Calculated properties

Fr4 Na4 Se1 Te3 in #107, uniaxially strained by +3% along [110]; DFT-PBEsol; ΔE vs. the undeformed cell 2.415 meV atom⁻¹; σ (uniaxial, tension positive) 0.665 GPa
Au3 Cu1 La2 in #25; DFT (r2SCAN); atomic volume 23.5 A^3/atom
Cr1 Ti2 in #63; DFT (r2SCAN) (remark: without LO-TO splitting); highest optical phonon frequency at Γ 282 cm^-1
O1 Sc1 Y3 in #221; BEEF-vdW; calculated band gap 0.00 eV
Cu2 Hg1 S4 Sn1 in #121; r2SCAN+D3(BJ)-ATM; E_f -0.44 eV per atom
Ga1 In3 N1 Sb3 in #6; DFT-PBEsol; E_f 0.14 eV per atom
CsScCdI6 in P312; hybrid DFT (HSE06); m_e* 0.91 m₀
ordered Sn₀.₂₅Si₀.₂₅Ge₀.₅ in #156; hybrid DFT (HSE06); calculated band gap 0.22 eV
Hg1 Mg2 S3 Te1 Zn1 in #8; DFT-PBEsol; harmonic mean of the directional hole effective masses 0.377 m₀; modulus of rigidity (Hill average) 18.44 GPa; Young's modulus (Voigt–Reuss–Hill average) 49.77 GPa; Γ-point frequency of the computational cell's topmost phonon branch 338.9 cm^-1; alloy formation enthalpy from the I-42m parent compounds Mg₂HgZnS₄ and Mg₂HgZnTe₄ 24.71 meV atom⁻¹; Poisson's ratio from the Hill-averaged bulk and shear moduli 0.350
ordered AlP₀.₅Sb₀.₅ in #160, at 2 GPa; DFT (r2SCAN); calculated band gap 0.73 eV
Co3 Mn2 Tl1 in #65; BEEF-vdW; atomic volume 13.5 A^3/atom
Al2 Bi2 In1 P1 in #156, fixed InAl₂PSb₂ cell; hybrid DFT (HSE06); calculated band gap 0.00 eV
Bi1 Ge1 Te3 in #148, uniaxially strained by +1.5% along [1-100]; DD-r2SCANH; calculated minimum vertical band gap 0.832 eV
Cd6 S3 Se1 Te2 in #5; r2SCAN+D4; harmonic mean of the directional hole effective masses 0.272 m₀; alloy formation enthalpy from the I-4m2 parent compounds Cd₃Se₂Te and Cd₃S₂Te 1.092 meV atom⁻¹
Be1 C1 N2 in #119; DFT (LDA); E_f -0.67 eV per atom
Ag3 As11 in #8, biaxially strained by -2% in the (001) plane; hybrid DFT (HSE06); atomic volume 24.6 A^3/atom
In2SnS in I-42d, -1.5% biaxial strain in the (001) plane; PET-OMat-S (machine-learned potential); lowest Γ-point phonon frequency excluding acoustic modes (imaginary reported as negative) 31.79 cm^-1
WMoRuNi in P-1; DFT-PBEsol; density of states N(E) averaged over approximately E_F ± 0.4 eV 0.647 states/eV per atom
Al1 Rh1 W2 in #25; DFT (LDA); density of states N(E) averaged over approximately E_F ± 0.2 eV 0.537 states/eV per atom; average Fermi velocity 4.090 10⁵ m/s
Mg1 Se2 Te2 Zn3 in #156, at 2 GPa; PBEsol+U+D3(BJ)+SOC; atomic volume 24.6 A^3/atom
Pt1 Si1 Ti1 in #186; DFT-PBEsol; atomic volume 15.0 A^3/atom
K1 La1 Rb1 Te4 Y1 in #10; hybrid DFT (HSE06); calculated band gap 2.13 eV
hexagonal GeSb₄Te₇; r2SCAN+rVV10; atomic volume 31.7 A^3/atom
C1 Mo2 Rh1 in #194; DFT (LDA); atomic volume 12.5 A^3/atom
ordered Sn₀.₆Si₀.₃Ge₀.₁ in #160, uniaxially strained by +0.5% along [11-20]; hybrid DFT (HSE06); atomic volume 29.0 A^3/atom
Bi1 Na1 Zn1 in #186; DFT (r2SCAN); density of states N(E) averaged over approximately E_F ± 0.2 eV 0.025 states/eV per atom
anti-ThCr2Si2-type La₂BiO₂, +3.38% shear, axes [001] and [100]; mBEEF; density of states N(E) averaged over approximately E_F ± 0.2 eV 0.153 states/eV per atom
SbNS2F6 in C2/m, at 1 GPa; PET-OMat-S+D3(BJ) (machine-learned potential); atomic volume 16.0 A^3/atom
Cd6 S3 Se2 Te1 in #156; TASK; calculated band gap 1.22 eV
chalcopyrite AgInS₂, uniaxially strained by -1% along [100]; DFT-PBEsol (remark: without LO-TO splitting); highest optical phonon frequency at Γ 313 cm^-1
Hg5 S3 Se1 Te1 in #160; Stillinger-Weber (force field); atomic volume 27.2 A^3/atom
SrTiPt2Ga in I-4m2; DFT (r2SCAN); density of states N(E) averaged over approximately E_F ± 0.2 eV 0.930 states/eV per atom